Calculated properties

## Ag2HgPbS2Te2 in C2
DFT (r2SCAN) results
density of states within about 0.2 eV of the Fermi level: 0.164 states/eV per atom